* Al3 Hf2 Mn1 Ti1 (space group #183): SCAN+rVV10 (remark: doubtful) density of states within about 0.2 eV of the Fermi energy 0.510 states/eV per atom, degree of spin polarisation around EF 42.55 %, maximum atom-resolved spin moment 3.335 μ_B
* Ir3 Ru1 (space group #65): HSEsol+SOC density of states within about 0.2 eV of the Fermi energy 0.693 states/eV per atom, average electron speed at the Fermi level 7.677 10⁵ m/s
* NaLi2BiBr6 (space group R-3): HSE06 calculated energy band gap 4.2 eV
* Hg4S2SeTe (space group I-4): LDA formation enthalpy -0.2 eV per atom